Calculated properties

bare W(110), reaction CH3O3S* + H2O → MeSO3H + OH* at a full inhibitor layer of methanesulfonic acid (bound by MeSO3H → CH3SO3* + ½ H2; 6.1 per nm²), 1.48 nm² cell; optB88-vdW//r2SCAN+rVV10 (remark: r2SCAN+rVV10 missed its lab check on layers' densities and losses; a higher saddle may lie on the way; a lower path may exist; the top comes before the co-reactant splits); transition-state energy (relative to the separated reactants): 0.59 eV
bare ruthenium(0001), reaction RuCp2 → C10H9Ru* + H* (by C-H scission; RuCp2 = bis(cyclopentadienyl)ruthenium) at a full inhibitor layer of ethanol (bound by EtOH → C2H5O* + ½ H2; 5.7 per nm²), simulation cell cross-section 1.57 nm²; rev-vdW-DF2//r2SCAN+rVV10 (remark: not checked against measurements; an unconfirmed saddle; the inhibitors move aside, over an unknown barrier); transition-state energy (relative to the separated reactants): 0.94 eV; shift of the transition-state energy by the inhibitor (inhibited less uninhibited surface, each at its best site): 2.66 eV
methylated amorphous SiO2 (a model of SiOCH), with 2.8 Si-CH3 and 1.4 OH per nm², reaction Ru(chd)(CO)3 → Ru(chd)(CO)2* + CO (Ru(chd)(CO)3 = tricarbonyl(1,3-cyclohexadiene)ruthenium) at a full inhibitor layer of acetic acid (bound by AcOH + OH* → C2H3O2* + H2O; 0.7 per nm²), 1.45 nm² cell; ωB97M-V//r2SCAN+rVV10 (remark: not checked against measurements; an unconfirmed saddle; one patch of a glass that a learned potential made; the slab may have a lower form); transition-state energy (relative to the separated reactants): 0.76 eV; activation barrier (from the adsorbed state): 1.39 eV; shift of the transition-state energy by the inhibitor (inhibited less uninhibited surface, each at its best site): -0.14 eV
OSG network (SiCOH) of composition Si<sub>22</sub>C<sub>22</sub>O<sub>33</sub>H<sub>66</sub> with as many CH3 groups as silicon atoms, reaction Si-CH3 + H2O → Si-OH + CH4 of one molecule with one Si-CH3 bond, single site chosen for a low-energy transition state: bond length 1.84 Å, Si under attack with 3 O and 1 C neighbors, departing C with 3 H and 1 Si neighbors and angles to the bond of 111°, 111° and 112°; PBE0-D3(BJ) on r2SCAN+rVV10 geometries (remark: barely checked against measurements; the glass is a bond-switching model; probably about 0.2 eV too low, to judge by coupled cluster on molecules); transition-state energy (relative to the free gas and the empty glass): 1.61 eV; activation barrier (from the molecule's lowest state beside the bond): 1.97 eV
amorphous Si3N4 with 4.3 NH2 and 4.3 NH per nm², reaction N-H* + MoO2Cl2 → N-MoO2Cl* + HCl at a full inhibitor layer of pinacolborane (bound by HBpin + H* → BC6H12O2* + H2; 1.7 per nm²), 1.16 nm² cell; r2SCAN+rVV10 (remark: not checked against measurements; an unconfirmed saddle; its edge-sharing tetrahedra may be unusually reactive; one patch of a glass that a learned potential made; the slab has a lower form); transition-state energy (relative to the separated reactants): 0.33 eV; activation barrier (from the adsorbed state): 1.24 eV
amorphous Al<sub>2</sub>O<sub>3</sub> with 7.2 OH/nm², reaction [C11H19O2]* + MoO2Cl2 → Cl* + [C11H19O2]MoO2Cl* at a full inhibitor layer of 2,2,6,6-tetramethyl-3,5-heptanedione (enol) (bound by Hthd + OH* → C11H19O2* + H2O; 1.8 per nm²), less one molecule per cell,, simulation cell cross-section 1.11 nm²; HSE06-D3(BJ)//r2SCAN+rVV10 (remark: not checked against measurements; one patch of a glass that a learned potential made; the slab has a lower form); transition-state energy (relative to the separated reactants): -0.37 eV; activation barrier (from the adsorbed state): 1.43 eV
amorphous TiO<sub>2</sub> with 4.1 OH/nm², reaction [C5H7O2]* + HfCl4 → Cl* + [C5H7O2]HfCl3* at a full inhibitor layer of acetylacetone (enol) (bound by Hacac + OH* → C5H7O2* + H2O; 2.0 per nm²), simulation cell cross-section 1.46 nm²; r2SCAN+rVV10 (remark: not checked against measurements; a higher saddle may lie on the way; one patch of a glass that a learned potential made); transition-state energy (relative to the separated reactants): -0.69 eV; activation barrier (from the adsorbed state): 1.23 eV
TiN(111) capped with a complete NH layer in place of the next N layer, reaction N-H* + RuO4 → N-RuO3(OH)*, simulation cell cross-section 0.93 nm²; r2SCAN+rVV10 (remark: this method missed its lab check on barriers; a structure isn't fully relaxed); transition-state energy (relative to the separated reactants): -2.11 eV
hydroxylated (-111) surface of monoclinic ZrO<sub>2</sub>, with 4.5 bridging OH groups per nm², reaction Ru(tmm)(CO)3 → Ru(tmm)(CO)2* + CO (Ru(tmm)(CO)3 = tricarbonyl(trimethylenemethane)ruthenium) at a full inhibitor layer of butylphosphonic acid (bound by BuPO3H2 + OH* → PC4H10O3* + H2O; 4.5 per nm²), less one molecule per cell,, simulation cell cross-section 1.33 nm²; optB88-vdW//r2SCAN+rVV10 (remark: not checked against measurements; a surface atom is drawn up, over an unknown barrier; from a constrained structure, not a true saddle; the reference layer relaxed to a lower form); transition-state energy (relative to the separated reactants): 5.48 eV; activation barrier (from the adsorbed state): 6.25 eV; shift of the transition-state energy by the inhibitor (inhibited less uninhibited surface, each at its best site): 4.84 eV
bare copper(111), reaction [C5H4N]* + Hf(NEtMe)4 → NEtMe* + [C5H4N]Hf(NEtMe)3* (Hf(NEtMe)4 = tetrakis(ethylmethylamido)hafnium) at a full inhibitor layer of pyridine (bound by pyridine → C5H4N* + ½ H2; 4.7 per nm²), simulation cell cross-section 1.48 nm²; r2SCAN+rVV10 (remark: not checked against measurements; a surface atom is drawn up, over an unknown barrier; from a constrained structure, not a true saddle); transition-state energy (relative to the separated reactants): 3.22 eV; activation barrier (from the adsorbed state): 3.95 eV
amorphous HfO<sub>2</sub> with 6.7 OH/nm², reaction [C2H3O2]* + HfCp2Cl2 → Cl* + [C2H3O2]Hf(C5H5)2Cl* (HfCp2Cl2 = dichlorobis(cyclopentadienyl)hafnium) at a full inhibitor layer of acetic acid (bound by AcOH + OH* → C2H3O2* + H2O; 6.7 per nm²), simulation cell cross-section 1.19 nm²; r2SCAN+rVV10 (remark: not checked against measurements; a higher saddle may lie on the way; an unconfirmed saddle; one patch of a glass that a learned potential made); transition-state energy (relative to the separated reactants): 0.45 eV; activation barrier (from the adsorbed state): 1.38 eV
bare molybdenum(110), reaction Mo(CO)6 → Mo(CO)5* + CO* at a full inhibitor layer of 1,3-dimethylimidazol-2-ylidene (bound by IMe → C5H7N2* + ½ H2; 2.6 per nm²), less one molecule per cell,, simulation cell cross-section 1.54 nm²; rev-vdW-DF2//r2SCAN+rVV10 (remark: not checked against measurements; from a constrained structure, not a true saddle); transition-state energy (relative to the separated reactants): -4.28 eV; shift of the transition-state energy by the inhibitor (inhibited less uninhibited surface, each at its best site): 0.34 eV